Hf2ZrTiN2 (space group Amm2), (010) surface, 7.5 Å film by r2SCAN+SOC → density of states within about 0.2 eV of the Fermi level 0.757 states/eV per atom
orthorhombic WHfSi (space group No. 62), neutral Si monovacancy, periodic cell with 24 atoms by r²SCAN → mean outward shift of the defect site's first shell of neighbours -0.042 Å, largest shift of a host atom 0.083 Å
AlB2-type MgB2 (space group P6/mmm), (10-11) surface, 6.3 Å film by HSEsol (remark: doubtful: it includes the strain energy of another functional's geometry) → surface energy 2.20 J/m2
orthorhombic Al2PtRh (space group No. 65), neutral Al antisite on the Pt site, relative to the pure elements, supercell of 32 atoms by r²SCAN → formation energy 2.16 eV
CuBSSe (space group I212121) by GGA-PBEsol → elastic Debye temperature 452.6 K
monoclinic Au2Sc2Ba2Te5Se (space group No. 6) by r²SCAN → formation energy -1.37 eV/atom
TiAu2Sn (space group P4/mmm), neutral Ti vacancy, 32-atom cell, from the pure elements by r2SCAN+D3(BJ)+SOC → formation energy 1.28 eV
trigonal MoZrS2Te2 (space group No. 156), neutral S monovacancy (next to 3 Mo), periodic cell with 24 atoms by HSE → density of states within about 0.4 eV of the Fermi level 0.315 states/eV per atom
tetragonal MnPdLaGe2 (space group No. 119) by LDA+SOC → net magnetic moment 0.69 μB/atom
orthorhombic Pt2Pd2SiGe (space group No. 74) by HSE → calculated band gap 0.00 eV
orthorhombic Zn2Cd2SSe3 (space group No. 38) by HSE → calculated widest gap near the Fermi level 1.852 eV, calculated gap between filled and empty levels 1.852 eV
tetragonal SnCuAg2S4 (space group No. 82), Bi substitutional on Sn, sublattice concentration 1/4 by AM05 → density of states within about 0.4 eV of the Fermi level 0.556 states/eV per atom
Mo3Se4 (space group R-3), C substituting for Se (3-fold site), 1 in 16 by GGA-PBEsol → substitution energy 3.25 eV
monoclinic Mo2Y2Ge2C (space group No. 12) by GGA-PBEsol → volume 17.6 Å³/atom
RuFeTe4 (space group P2/m), neutral Ru vacancy, 24-atom cell by r2SCAN+rVV10 (remark: doubtful: the moment doesn't fit the electron count, so bands are partly filled on this k-mesh) → net spin moment of the cell 1.838 μB, largest spin moment on one atom 0.832 μB
monoclinic SrN (space group No. 12), (010) surface, 9.3 Å thick layer by HSE → work function 1.91 eV
tetragonal PbB2Se4 (space group No. 97), Sb substitutional on Se, sublattice concentration 1/16 by r²SCAN → substitution energy 2.37 eV
Ge2Si3 (space group C2/c) by GGA-PBEsol → calculated smallest direct gap 1.164 eV
monoclinic Ga2Cr2SeS5 (space group No. 8) by optB88-vdW → largest spin moment on one atom 2.879 μB
Sc3Rh2Al (space group P4/mmm), (110) surface, 9.1 Å film by GGA-PBEsol (remark: doubtful) → density of states within about 0.2 eV of the Fermi level 0.705 states/eV per atom
monoclinic Li2SiS3 (space group No. 9) by r²SCAN → formation energy -1.23 eV/atom
Ti2TaW2N5 (space group P3m1), neutral O interstitial, 40-atom cell by optPBE-vdW → density of states within about 0.4 eV of the Fermi level 0.401 states/eV per atom
tetragonal PdRh2 (space group No. 139), Cu substitutional on Rh, sublattice concentration 1/18 by GGA-PBEsol → density of states within about 0.4 eV of the Fermi level 1.571 states/eV per atom
Yb2InGe2 (space group P4/mbm), Cd substituting for In, 1 in 6 by r²SCAN → substitution energy 0.17 eV
Sr2BiF2 (space group I4/mmm), neutral Bi vacancy, 25-atom cell, from the pure elements by r²SCAN → formation energy 1.35 eV
tetragonal UYO4 (space group No. 141), Pa substitutional on U, sublattice concentration 1/4 by r²SCAN → net spin moment of the cell 3 μB, largest spin moment on one atom 0.893 μB
cubic AlYLaMg (space group No. 216), (110) surface, 7.9 Å thick layer by r²SCAN → mean distance to the nearest neighbour 3.202 Å, distance between the film's outermost nuclei 5.776 Å, shortest distance between two atoms 3.174 Å
orthorhombic Ta2O5 (space group No. 59), Zr substitutional on Ta, with 25% zirconium by GGA-PBEsol (remark: doubtful) → net spin moment of the cell 0.305 μB, largest spin moment on one atom 0.199 μB
Nb3S4 (space group P63/m), K substituting for Nb, 1 in 12 by GGA-PBEsol → density of states within about 0.4 eV of the Fermi level 0.421 states/eV per atom
tetragonal RuCrNb2N2 (space group No. 99) by BEEF-vdW → density of states within about 0.2 eV of the Fermi level 0.743 states/eV per atom
tetragonal Ir2HfSc (space group No. 123) by r²SCAN (remark: doubtful) → density of states within about 0.4 eV of the Fermi level 0.467 states/eV per atom
tetragonal TaZrAlO6 (space group No. 102), (100) surface, 9.3 Å thick layer by HSE → electron affinity 4.02 eV